Simulation summary

Formula & Space group & Method & Result \\
\hline
CuCo2Ni3 & C2/m & MACE-MPA-0 (machine-learned potential) & average volume per atom 11.1 A^3/atom \\
ScBN$_2$ & P3m1, #156 & DFT-PBE & ε(0) 274.4 \\